Computed values

We ran PBE+D3(BJ) on a substitutional sulfur impurity at the chlorine site (S_Cl) (2-fold site) in triclinic zirconium chloride (ZrCl4) in #2 (1 of 24 replaced) and found that its a is 6.218 Å, its lattice parameter b is 6.344 Å, its cell parameter along the c axis is 7.362 Å, its mean dopant–neighbour distance over the 2 closest atoms is 2.604 Å and its ΔV_atom/V_atom is -0.355 %. We ran hybrid DFT (HSE06) on a neutral cadmium-on-mercury antisite (Cd_Hg) in rhombohedral CdHgCs4Te2 in #166 (biaxial ε∥ = -2% in (0001) ({111} in cubic indices), 32 atoms/cell) and found that its theoretical largest spacing between adjacent energy levels near the Fermi level is 2.168 eV and its theoretical electronic gap between occupied and empty levels is 2.168 eV. We ran PET-OMat-S (machine-learned potential) on rhombohedral Zn2Cu5 in #166 and found that its G_VRH is 38.77 GPa, its Young's modulus (Voigt–Reuss–Hill average) is 105.2 GPa, its second-order elastic constant C11 is 186.6 GPa, its second-order elastic constant C12 is 90.34 GPa, its second-order elastic constant C13 is 85.15 GPa and its second-order elastic constant C33 is 212.4 GPa. We ran DFT (r2SCAN) on the (110) surface of Ni3In2Bi2 in C2/m (7.9 Å film) and found that its density of states within about 0.2 eV of the Fermi energy is 0.505 states/eV per atom.